We ran rVV10 on Cl6 Cu2 Si1 (R3, #146) and found that its bulk modulus is 26 GPa.

We ran DFT-PBEsol on Sr₂AgZn intermetallic (Amm2, #38) and found that its bulk modulus is 29 GPa.

When Cd3 Se1 Te3 Zn1 (Cm, #8) is calculated with DFT-PBEsol, the bulk modulus is 45 GPa.

We ran DFT-HSE06 on Ir₄PdPt₃ intermetallic (I4/mmm, #139) and found that its bulk modulus is 322 GPa.

When Cu₈SnSi (copper tin silicide) (P4/m, #83) is calculated with MACE-MPA-0 (machine-learned potential), the bulk modulus is 126 GPa.

When KPbTlBr₆ (potassium lead thallium bromide) (P312, #149) is calculated with DFT-HSE06, the bulk modulus is 11 GPa.

When MgZnCd2Te2Se2 (Cm) is calculated with MACE-MPA-0 (machine-learned potential), the bulk modulus is 40 GPa.

We ran DFT-PBEsol on Nb₂FeMn intermetallic (Fm-3m, #225) and found that its bulk modulus is 227 GPa.

We ran DFT-PBEsol on Hf₂MoCu intermetallic (P4/mmm, #123) and found that its bulk modulus is 148 GPa.

When VCuAs (P4/nmm) is calculated with N12, the bulk modulus is 141 GPa.

When ScGaAl₂N₄ (scandium gallium aluminum nitride) (R3m, #160) is calculated with SOGGA, the bulk modulus is 181 GPa.

When As1 Mg2 Na2 Sb1 (P4mm, #99) is calculated with PET-OMat-S (machine-learned potential), the bulk modulus is 30 GPa.

We ran DFT-HSE06 on VW3 (P4/mmm) and found that its bulk modulus is 301 GPa.

When Al1 As1 Ga2 P2 (I-4m2, #119) is calculated with DFT-PBEsol, the bulk modulus is 81 GPa.

When Ge2 Si4 Ta1 Ti2 (C222, #21) is calculated with MACE-MPA-0 (machine-learned potential), the bulk modulus is 176 GPa.

We ran PET-OMAD-S (machine-learned potential) on HfZrRu2As2 (P-4m2) and found that its bulk modulus is 158 GPa.